With DFT-PBEsol, we obtain for SrPtF6 (space group Fm-3m) (+1.5% biaxial strain in the (001) plane) a cell volume per atom of 21 Å3/atom.

Calculations on rhombohedral Sc$_{4}$IrAg$_{2}$Zn intermetallic (space group R$\bar{3}$m) (P = 4 GPa) with DFT-PBEsol yield a cell volume per atom of 18 Å3/atom.

Calculations on tetragonal ZrNi$_{2}$Si$_{3}$ (zirconium nickel silicide) (space group I4/mmm) with optPBE-vdW yield a cell volume per atom of 14 Å3/atom.

With DFT-PBEsol, we obtain for orthorhombic ScTaPd$_{6}$ intermetallic (space group Amm2) a cell volume per atom of 15 Å3/atom.